Computed values

Formula & Symmetry & Case & Functional & Remark & Theoretical electronic band gap [eV] \\
\hline
IrPd$_3$ & No. 139 & (100)-oriented surface, t$_{film}$ = 7.8 Å & MS-B86bl & - & 0.0 \\
ordered Ga$_{0.4}$Al$_{0.6}$P$_{0.2}$Sb$_{0.8}$ & No. 5 & - & DFT-r2SCAN & - & 0.7 \\
ordered CdS$_{0.2}$Se$_{0.8}$ & No. 12 & - & DFT-HSE06 & - & 0.4 \\
Ti$_3$Br$_2$Cl$_4$ & No. 1 & - & DD-r2SCANH & - & 1.3 \\
HfTa$_4$Nb$_5$ & No. 123 & (101)-oriented surface, t$_{film}$ = 9.7 Å & HISS & - & 0.0 \\
ordered In$_{0.6}$Ga$_{0.4}$P$_{0.4}$Sb$_{0.6}$ & No. 160 & (11$\bar{2}$0)-oriented surface, t$_{film}$ = 6.5 Å & DFT (LDA) & - & 0.4 \\
In3Al2AsSb4 & C2 & (100) surface, 19.8 Å film & DFT-HSE06 & - & 1.3 \\
NaCuZrTe$_3$ & No. 62 & - & HISS & - & 0.9 \\
Ga3Al2As4Sb & Cm & (010) surface, 8.2 Å film & HSE12s & - & 1.6 \\
TiW3 & Immm & (010) surface, 4.4 Å film & DFT-HSE06 & - & 0.0 \\
FeCr$_2$Se$_4$ & No. 12 & (010)-oriented surface, t$_{film}$ = 3.6 Å & DFT-HSE06 & doubtful & 0.6 \\
LaSc2Ga4 & Immm & (100) surface, 6.1 Å film & DFT-HSE06 & - & 0.0 \\
Ti$_4$GeN$_2$O & No. 38 & - & HSEsol & - & 0.0 \\
Ba4Mg3Ag & P4/mmm & - & DFT (LDA) & - & 0.0 \\
Ru2Co & P-3m1 & (0001) surface, 18.9 Å film & DFT-HSE06 & - & 0.0 \\
NbGeAs & No. 129 & (100)-oriented surface, t$_{film}$ = 8.9 Å & DFT-HSE06 & - & 0.0 \\
Mg$_4$RhNi & No. 123 & (110)-oriented surface, t$_{film}$ = 11.0 Å & DFT (LDA) & - & 0.0 \\
Ti$_3$AlO & No. 63 & - & HSEsol & - & 0.0 \\
AgH3NBr & P21/m & (010) surface, 11.8 Å film & rev-vdW-DF2 & - & 2.4 \\
Ca$_6$AuAg & No. 139 & (100)-oriented surface, t$_{film}$ = 10.4 Å & DFT-HSE06 & - & 0.0 \\
Cs$_2$Al$_2$P$_2$S & No. 12 & - & DFT-HSE06 & - & 2.6 \\
CrB4 & Pnnm & (001) surface, 4.2 Å film & DFT-HSE06 & - & 0.0 \\
BaIr$_2$GaSn & No. 129 & - & DFT-HSE06 & - & 0.0 \\
Mg4In4Sn & I4/mmm & (001) surface, 6.6 Å film & DFT-r2SCAN & - & 0.0 \\
ordered InSe$_{0.5}$S$_{0.5}$ & No. 10 & (100)-oriented surface, t$_{film}$ = 13.9 Å & DFT-HSE06 & - & 0.0 \\
La$_4$PtSeS$_2$ & No. 74 & - & rMS-RPBEl & - & 0.0 \\
LaAuZn$_2$In & No. 119 & (100)-oriented surface, t$_{film}$ = 8.7 Å & DFT-HSE06 & - & 0.0 \\
LaZn2In & Pmma & (001) surface, 15.3 Å film & DFT-HSE06 & - & 0.0 \\
RbScTe2 & P63/mmc & - & DFT-r2SCAN & - & 1.2 \\
FeNiGe & P-62m & - & DFT-r2SCAN & - & 0.0 \\
Pd$_3$Ni$_7$ & No. 12 & (110)-oriented surface, t$_{film}$ = 10.4 Å & DFT-HSE06 & - & 0.0 \\
Zn$_2$PbSnTe$_4$ & No. 10 & - & DFT-HSE06 & - & 0.0 \\